Computed values

At the GGA-PBEsol level, Nb_3/TiO2(110) (rutile, clean surface) (most stable structure located, not reacted with the substrate) (remark: the same calculation in r2SCAN+rVV10 missed its lab check; rests on an intact structure that is metastable against reacting with the surface; the program warned about an electronic state; depends on the slab's thickness) shows a binding energy per atom relative to free atoms (positive = bound) of 5.99 eV.
At the rev-vdW-DF2 level, a 5-atom Mn cluster on a free monolayer of MoS2, with one top S in 16 missing (lowest form found, unreacted with the surface) (remark: the same calculation in r2SCAN+rVV10 missed its lab check; rests on an intact structure that is metastable against reacting with the surface) shows a binding energy per atom relative to free atoms (positive = bound) of 2.53 eV.